DFT results

With rVV10, we obtain for C10H8Br2F2Sb2Pt (P-1, triclinic) (+2% equibiaxial strain in (100)) an atomic volume of 14.0 Å³/atom.